First-principles data

Within EAM (force field), CoAgCuAl (space group I-4m2, tetragonal) ((001) plane strained biaxially by +1%) is found to have an energy relative to the unstrained cell of 0.986 meV/atom and a mean in-plane stress, positive in tension of 1.074 GPa.

Al4PAs3 (space group Amm2) (+5.4% shear strain between [001] and [010]) was studied in DFT-PBEsol, where its energy relative to the unstrained cell equals 10.79 meV/atom and its shear stress equals 2.873 GPa.

Within DFT-PBEsol, a sheet of HfTiS2Se2 (biaxially strained in plane by -1.6%) is found to have an energy relative to the unstrained cell of 5.124 meV/atom and a mean in-plane stress, positive in tension of -1.292 N/m.

Pb2SbBr (space group P3m1, trigonal) ((0001) plane strained biaxially by +1.5%) was studied in PET-OMat-S (machine-learned potential), where its energy relative to the unstrained cell equals 2.062 meV/atom and its mean in-plane stress, positive in tension equals 0.490 GPa.